DFT results

compound  space group  case  theory  remark  substitution energy [eV]
monoclinic In5Ga2As7  Cm  Ge-on-Ga substitution (Ge_{Ga}) (site 1 of 2), 1 out of 6  r²SCAN+D3(BJ)-ATM  doubtful: it includes the strain energy of another functional's geometry  1.16